Calculated properties

r²SCAN run on amorphous In-Ga-Zn-O (In:Ga:Zn = 3:1:2), O atom (bonded to 3 In and 1 Zn at 2.05 to 2.16 Å), pristine, quenched model 3 (remark: such values missed their lab check; a learned potential made the glass) finished: oxygen-17 quadrupolar coupling C_Q = 2.48 MHz, η (EFG) = 0.68
HSE06 on r²SCAN geometries run on amorphous-phase Ga₂O₃, O atom (bonded to 3 Ga; 2.68 Å from the defect) at an O vacancy (charge +2; the missing O was bonded to 3 Ga; nearest metals Ga at 2.2 Å, Ga at 2.3 Å, Ga at 2.7 Å, Ga at 3.3 Å and Ga at 3.8 Å) (remark: such values missed their lab check; a learned potential made the glass) finished: oxygen-17 quadrupolar coupling C_Q = 5.68 MHz
LAK on r²SCAN geometries run on amorphous In-Ga-Zn-O (In:Ga:Zn = 1:1:4), O atom (bonded to 2 In and 2 Zn; 2.77 Å from the defect) at an O vacancy (charge 0; the missing O was bonded to 1 In, 1 Ga and 1 Zn; nearest metals Ga at 1.4 Å, In at 1.8 Å, Zn at 2.5 Å, In at 3.5 Å and In at 3.5 Å) (remark: such values missed their lab check; a learned potential made the glass) finished: oxygen-17 quadrupolar coupling C_Q = 2.99 MHz
r²SCAN with semicore states run on amorphous In-Ga-Zn-O (In:Ga:Zn = 4:1:1), O atom (bonded to 2 In and 1 Ga at 1.92 to 2.07 Å), pristine, quenched model 4 (remark: such values missed their lab check; a learned potential made the glass) finished: oxygen-17 quadrupolar coupling C_Q = 4.44 MHz
HSE06 on r²SCAN geometries run on amorphous-phase In₂O₃, O atom (bonded to 4 In; 3.38 Å from the defect) at interstitial H (charge +1; as a hydroxyl; nearest metals In at 2.5 Å, In at 2.6 Å, In at 2.7 Å, In at 2.8 Å and In at 3.0 Å) (remark: such values missed their lab check; a learned potential made the glass) finished: oxygen-17 quadrupolar coupling C_Q = -3.56 MHz
HSE06 on r²SCAN geometries run on non-crystalline Ga-Zn oxide of metal composition Ga:Zn = 1:5, O atom (bonded to 3 Zn; 2.98 Å from the defect) at an O vacancy (charge +2; the missing O was bonded to 4 Zn; nearest metals Zn at 2.1 Å, Zn at 2.3 Å, Zn at 2.3 Å, Zn at 2.4 Å and Zn at 2.9 Å) (remark: such values missed their lab check; a learned potential made the glass) finished: oxygen-17 quadrupolar coupling C_Q = 5.36 MHz
LAK on r²SCAN geometries run on non-crystalline InGaZnO₄ formed by cooling at 270 kelvin per picosecond, O atom (bonded to 1 In, 1 Ga and 1 Zn; to 1 In, 2 Ga and 1 Zn without the defect; 2.38 Å from the defect) at an O vacancy (charge +2; the missing O was bonded to 1 In, 1 Ga and 2 Zn; nearest metals Zn at 1.6 Å, In at 2.3 Å, Zn at 2.3 Å, Ga at 2.7 Å and In at 3.4 Å) (remark: such values missed their lab check; a learned potential made the glass) finished: oxygen-17 quadrupolar coupling C_Q = 4.63 MHz
HSE06 on r²SCAN geometries run on non-crystalline In-Zn oxide of metal composition In:Zn = 1:2, O atom (bonded to 3 In and 1 Zn; 2.84 Å from the defect) at interstitial H (charge +1; as a hydroxyl; nearest metals Zn at 2.3 Å, Zn at 2.4 Å, In at 2.4 Å, Zn at 2.4 Å and In at 2.8 Å) (remark: such values missed their lab check; a learned potential made the glass) finished: oxygen-17 quadrupolar coupling C_Q = 2.56 MHz
LAK on r²SCAN geometries run on amorphous In-Ga-Zn oxide (In:Ga:Zn = 10:1:1), O atom (bonded to 3 In and 1 Ga; 2.75 Å from the defect) at an O vacancy holding two H (charge +2; as one H on metal and a hydroxyl; the missing O was bonded to 2 In, 1 Ga and 1 Zn; nearest metals In at 2.1 Å, Zn at 2.2 Å, In at 2.2 Å, Ga at 2.4 Å and Ga at 3.7 Å) (remark: such values missed their lab check; a learned potential made the glass; the sign means little, as η is near 1) finished: oxygen-17 quadrupolar coupling C_Q = -2.62 MHz
r²SCAN run on amorphous In-Ga-Zn-O (In:Ga:Zn = 2:2:1), O atom (bonded to 3 In and 1 Ga at 1.88 to 2.61 Å), pristine, quenched model 1 (remark: such values missed their lab check; a learned potential made the glass) finished: oxygen-17 quadrupolar coupling C_Q = -3.65 MHz, η (EFG) = 0.37
r²SCAN run on amorphous In-Ga-Zn oxide (In:Ga:Zn = 1:3:2), O atom (bonded to 1 In and 2 Ga; 2.93 Å from the defect) at interstitial H (charge +1; as a hydroxyl; nearest metals Ga at 2.4 Å, Zn at 2.5 Å, Ga at 2.9 Å, In at 3.0 Å and In at 3.0 Å) (remark: such values missed their lab check; a learned potential made the glass) finished: oxygen-17 quadrupolar coupling C_Q = 5.54 MHz, η (EFG) = 0.33
r²SCAN run on amorphous In-Ga oxide (In:Ga = 3:1), O atom (bonded to 3 In; 2.57 Å from the defect) at interstitial H (charge -1; as H on metal; nearest metals In at 1.9 Å, In at 2.0 Å, Ga at 3.0 Å, In at 3.1 Å and In at 3.4 Å) (remark: such values missed their lab check; a learned potential made the glass; usually not the lowest form at this charge; includes a lasting rearrangement of the glass) finished: oxygen-17 quadrupolar coupling C_Q = 4.75 MHz, η (EFG) = 0.85
r²SCAN with semicore states run on amorphous In-Ga-Zn oxide (In:Ga:Zn = 4:2:3), O atom (bonded to 1 In, 2 Ga and 1 Zn at 1.86 to 2.42 Å), defect-free, quenched sample 3 (remark: such values missed their lab check; a learned potential made the glass) finished: oxygen-17 quadrupolar coupling C_Q = -1.52 MHz
r²SCAN run on non-crystalline Ga-Zn oxide of metal composition Ga:Zn = 1:2, O atom (bonded to 1 Ga and 2 Zn; 3.46 Å from the defect) at interstitial H (charge +1; as a hydroxyl; nearest metals Zn at 2.5 Å, Zn at 2.7 Å, Zn at 2.8 Å, Ga at 2.8 Å and Ga at 3.1 Å) (remark: such values missed their lab check; a learned potential made the glass; includes a lasting rearrangement of the glass) finished: oxygen-17 quadrupolar coupling C_Q = 3.08 MHz, η (EFG) = 0.76
LAK on r²SCAN geometries run on amorphous In-Ga-Zn oxide (In:Ga:Zn = 2:1:1), O atom (bonded to 2 In and 1 Ga at 1.82 to 2.13 Å), defect-free, quenched sample 3 (remark: such values missed their lab check; a learned potential made the glass) finished: oxygen-17 quadrupolar coupling C_Q = 5.71 MHz
HSE06 on r²SCAN geometries run on amorphous Ga-Zn oxide (Ga:Zn = 1:1), O atom (bonded to 2 Ga and 1 Zn; 3.28 Å from the defect) at an O vacancy holding one H (charge -1; as H on metal; the missing O was bonded to 3 Ga; nearest metals Ga at 1.8 Å, Ga at 1.9 Å, Ga at 2.3 Å, Zn at 3.1 Å and Zn at 3.2 Å) (remark: such values missed their lab check; a learned potential made the glass; metals trap two of the electrons, and in HSE06 such forms are almost never as stable as charge +1) finished: oxygen-17 quadrupolar coupling C_Q = 4.91 MHz